{"formula": "dried amorphous SiO2, with strained, exposed Si and 1.4 free OH per nm²", "case": "reaction AsH3 → AsH2* + H* (opening one of the surface's Si-O bonds), 1.45 nm² cell", "xc": "r2SCAN+rVV10", "remark": "one patch of a glass that a learned potential made; the slab has a lower form", "Bader atomic charge of the O atom taking part in the reaction, at the transition state [e]": -1.55, "Bader atomic charge of the Si atom taking part in the reaction, at the transition state [e]": 3.26, "Bader atomic charge of the As atom taking part in the reaction, at the transition state [e]": 1.05, "Bader atomic charge of the H atom taking part in the reaction, at the transition state [e]": -0.59}
{"formula": "a-HfO2 (6.7 OH/nm²)", "case": "reaction Hf(NMe2)4 → HfC8H24N4(H)* (in which the surface's O-H bond parts, with what it took from the surface in brackets; Hf(NMe2)4 = tetrakis(dimethylamido)hafnium) at a full inhibitor layer of bis(dimethylamino)dimethylsilane (bound by SiMe2(NMe2)2 + H* → SiC4H12N* + C2H7N; 1.7 per nm²), 1.19 nm² supercell", "xc": "r2SCAN+rVV10", "remark": "one patch of a glass that a learned potential made", "Bader atomic charge of the O atom taking part in the reaction, at the transition state [e]": -1.32, "Bader atomic charge of the H atom taking part in the reaction, at the transition state [e]": 0.56, "Bader atomic charge of the N atom taking part in the reaction, at the transition state [e]": -1.23}
{"formula": "amorphous Al2O3 with 7.2 OH per nm²", "case": "reaction O-H* + MoO2Cl2 → O-MoO2Cl* + HCl at a full inhibitor layer of tris(dimethylamino)(methyl)silane (bound by SiMe(NMe2)3 + H* → SiC5H15N2* + C2H7N; 1.8 per nm²), 1.11 nm² cell", "xc": "r2SCAN+rVV10", "remark": "one patch of a glass that a learned potential made; other bonds change too; the slab has a lower form", "Bader atomic charge of the O atom taking part in the reaction, at the transition state [e]": -1.31, "Bader atomic charge of the H atom taking part in the reaction, at the transition state [e]": 0.50, "Bader atomic charge of the Mo atom taking part in the reaction, at the transition state [e]": 2.57, "Bader atomic charge of the Cl atom taking part in the reaction, at the transition state [e]": -0.54}